* Mg6Cu16Si7-type Ge7Hf6Ni16: DFT-PBEsol formation energy -0.66 eV/atom
* TaNbO5 (Pmc21), neutral Ta-on-Nb antisite, 28-atom cell: DFT-PBEsol mean outward shift of the defect site's first shell of neighbours 0.002 Å, largest shift of a host atom 0.019 Å
* AsO8PSb2 (Pm, #6): PBE+D3(BJ) formation energy -1.61 eV/atom
* MoN2Ru (P63/mmc, #194): DFT-PBEsol density of states within about 0.4 eV of the Fermi level 0.710 states/eV per atom
* LiAuSn, (10-10) film, about 8 Å thick: RPBE density of states within about 0.2 eV of the Fermi level 0.306 states/eV per atom
* Ge3Ni4SiTi4 (P-43m, #215): MACE-MPA-0+D3(BJ) (machine-learned potential) shear modulus (Hill average) 72.38 GPa, Young's modulus (Hill average) 187.3 GPa, highest zone-centre vibration of the computed cell 368.6 cm⁻¹, energy of mixing from TiNiSi and TiNiGe in the F-43m structure -1.084 meV/atom, Poisson's ratio (Hill average) 0.294, longitudinal speed of sound in a polycrystal 6.202 km/s
* Cl6CsPbRb3 (R-3c, #167): DFT-PBE energy of mixing from Cs4PbCl6 and Rb4PbCl6 in the R-3c structure 10.08 meV/atom
* As2GaIn3PSb (Pm, #6): DFT-PBEsol formation energy -0.16 eV/atom
* Al4As2PSb (Pmm2, #25), neutral P-on-Sb antisite defect (PSb), 32-atom supercell: HSE06@PBE calculated widest gap near the Fermi level 1.583 eV, calculated gap between filled and empty levels 1.583 eV
* GeNi2Si (P21, #4): MACE-MPA-0 (machine-learned potential) bulk modulus 157 GPa
* MoS2Se2V (P3m1, #156), Br substituting for Se (Br_Se) (next to 3 Mo), site fraction 1/8: PBE+D3(BJ) density of states within about 0.4 eV of the Fermi level 0.372 states/eV per atom, spin polarisation near the Fermi level -16.62 %, net spin moment of the cell 2.497 μB, largest spin moment on one atom 0.575 μB
* MoNb2Se8W (Pmm2, #25), neutral He interstitial (He_i), 24-atom supercell: DFT (LDA) density of states within about 0.4 eV of the Fermi level 0.479 states/eV per atom
* AlGaO12Sr4Ta2 (P4/m, #83): DFT-PBEsol (remark: doubtful) hole mass (harmonic mean over directions) 2.755 m_e
* AlCCrNb(11-20) (P-6m2, #187), slab thickness = 7.4 Å: DFT-r2SCAN calculated band gap 0.00 eV
* digold trioxide(010) (Fdd2, #43), slab thickness = 6.4 Å: SevenNet-l3i5 (machine-learned potential) surface energy 0.86 J/m2
* γ-phosphorus(V) nitride: DFT-HSE06 calculated band gap 4.15 eV; vs experiment: P3N5 (amorphous): optical gap 5.1 eV (film, approximate value)
* NaSbSSe (R3m): DFT-PBE (remark: without LO-TO splitting) highest zone-center phonon frequency 225 cm-1
* elemental silicon-I, neutral monovacancy (VSi), 32-atom supercell: DFT-HSE06 calculated gap between filled and empty levels 0.000 eV
* AsGaInP (P3m1, #156), neutral As vacancy (VAs) (next to 3 Ga and 1 In), 32-atom cell, chemical potentials of the pure elements: DFT-PBEsol (remark: doubtful: it includes the strain energy of another functional's geometry) formation energy 3.01 eV
* S7SeW4 (P3m1, #156), neutral S vacancy (VS) (site 5 of 7), 48-atom supercell: PBE+D3(BJ) mean outward shift of the defect site's first shell of neighbours -0.046 Å, largest shift of a host atom 0.050 Å
* Ga2PSb(11-20) (R-3m, #166), slab thickness = 7.4 Å: RPBE+D3 (remark: doubtful: it includes the strain energy of another functional's geometry) surface energy 0.68 J/m2
* β-BaP2Zn2, Se substituting for P (SeP), site fraction 1/10: optB88-vdW density of states within about 0.4 eV of the Fermi level 0.140 states/eV per atom
* β-AuTi3 (Pm-3n, #223), Hf substituting for Ti (HfTi), 16.7% Hf doping: rev-vdW-DF2 density of states within about 0.4 eV of the Fermi level 1.094 states/eV per atom
* Hg3S2Se3TeZn3 (P31m, #157): PET-OMAD-S (machine-learned potential) transverse speed of sound in a polycrystal 1.692 km/s, elastic Debye temperature 193.4 K